Computed values

HISS predicts that Sr3Al2P4 in C2/c, monoclinic has a calculated bandgap of 2.3 eV.
HISS gives LaYO3 in C2/m a calculated bandgap of 6.2 eV.
DFT-PBEsol gives Pt5Ag in Cmmm, orthorhombic (at the lattice parameters of Pt5Cu) a calculated bandgap of 0.0 eV.
hybrid DFT (HSE06) gives In4NAs2Bi in I-4, tetragonal a calculated bandgap of 0.0 eV.
WC predicts that Cs2RbRhCl6 in Fm-3m has a calculated bandgap of 1.7 eV.
DFT (r2SCAN) gives ZrPd8 in I4/mmm, tetragonal a calculated bandgap of 0.0 eV.
M08-HX gives KCuAgBiCl6 in R3, rhombohedral a calculated bandgap of 6.7 eV.
hybrid DFT (HSE06) gives Na2Fe2OS2 in I4/mmm, tetragonal (remark: doubtful) a calculated bandgap of 1.8 eV.